We ran r2SCAN on a sheet of MoSeTe (+3.6% biaxial strain in its plane) and found that its electron affinity is 4.4 eV.
When a two-dimensional structure of HfSnS₂Se₂ is calculated with HSE06 (remark: doubtful), the electron affinity is 6.1 eV.
We ran HSE06 on a two-dimensional structure of Sb₂SeTe₂ (biaxial strain ε_∥ = +4.8%) and found that its electron affinity is 5.1 eV.
We ran LAK on a two-dimensional structure of ordered W₀.₅Mo₀.₅O₃ (biaxial strain ε_∥ = -1.5%) (remark: doubtful) and found that its electron affinity is 7.8 eV.
When a sheet of AlIn4GaTe6 is calculated with PBE (remark: doubtful), the electron affinity is 4.0 eV.
When a two-dimensional structure of SnZrF₆ (biaxial strain ε_∥ = +0.5%) is calculated with PBE, the electron affinity is 2.1 eV.
We ran LDA+SOC on a two-dimensional structure of ordered W₀.₅Mo₀.₅S₂ and found that its electron affinity is 4.3 eV.
When a sheet of ZrPtS2Se2 (+4.5% uniaxial strain along a shortest lattice vector) is calculated with MS2 (remark: doubtful), the electron affinity is 5.2 eV.
When a two-dimensional structure of arsenic is calculated with LDA (remark: doubtful: it relaxed to a cell whose proportions differ from the given one's by over 8%), the electron affinity is 3.8 eV.
We ran HSE06 on a two-dimensional structure of hafnium diselenide (in the HfS₂ lattice) and found that its electron affinity is 4.9 eV.
We ran HSE06 on a two-dimensional structure of ZrSnS₂Se₂ and found that its electron affinity is 6.1 eV.
When a two-dimensional structure of PtPdSe₂S₂ (uniaxial ε = +1% along the shortest lattice translation) is calculated with r2SCAN (remark: doubtful), the electron affinity is 4.5 eV.
When a two-dimensional structure of GeBi₂Te₄ is calculated with SCAN, the electron affinity is 4.1 eV.
We ran PBEsol on a two-dimensional structure of MnClI (remark: not the ground state; doubtful) and found that its electron affinity is 4.5 eV.
When a two-dimensional structure of gallium(II) sulfide (uniaxial ε = +1.6% along the shortest lattice translation) is calculated with PW91, the electron affinity is 4.2 eV.
When a sheet of WSe2 (on the lattice of WS2) is calculated with PBEsol, the electron affinity is 3.6 eV.
We ran r2SCAN on a sheet of MoSSe (+1.5% biaxial strain in its plane) and found that its electron affinity is 4.4 eV.
When a sheet of W2Se3Te is calculated with HSE06 (remark: doubtful), the electron affinity is 3.3 eV.
When a two-dimensional structure of manganese(II) chloride is calculated with PBEsol+U, the electron affinity is 3.3 eV.
We ran SCAN on a two-dimensional structure of SnBiSbSe₄ (remark: doubtful) and found that its electron affinity is 4.9 eV.
When a sheet of WSSe is calculated with PBE (remark: doubtful), the electron affinity is 3.9 eV.
We ran r2SCAN on a two-dimensional structure of ordered Sn₀.₅Ge₀.₅Se (remark: doubtful: it relaxed to a cell whose proportions differ from the given one's by over 8%) and found that its electron affinity is 3.7 eV.
We ran PBE on a two-dimensional structure of indium monoselenide (biaxial strain ε_∥ = -0.75%) and found that its electron affinity is 4.4 eV.
When a two-dimensional structure of ordered Al₀.₆₂₅Ga₀.₃₇₅Te₀.₅Se₀.₅ (biaxial strain ε_∥ = -0.8%) is calculated with PBEsol (remark: doubtful), the electron affinity is 3.9 eV.
We ran HSE06 on a sheet of Cu2WS4 and found that its electron affinity is 4.1 eV.
We ran HSE06@PBE on a two-dimensional structure of GeSb₂Se₂Te₂ (biaxial strain ε_∥ = +1.2%) (remark: doubtful) and found that its electron affinity is 5.3 eV.
When a sheet of PbTe is calculated with HSE06@PBE, the electron affinity is 3.1 eV.
When a two-dimensional structure of GeBiSbSe₄ is calculated with HSE06@PBE, the electron affinity is 4.6 eV.
We ran PBE on a two-dimensional structure of ordered SnS₀.₅Se₀.₅ (in the Ge₂SSe lattice) and found that its electron affinity is 3.2 eV.
We ran HSE06@PBE on a two-dimensional structure of W₂MoS₄Se₂ (biaxial strain ε_∥ = +1%) (remark: doubtful) and found that its electron affinity is 3.8 eV.
When a two-dimensional structure of chromium oxybromide is calculated with r2SCAN, the electron affinity is 4.6 eV.
We ran PBE0@PBE on a sheet of HfNBr and found that its electron affinity is 3.1 eV.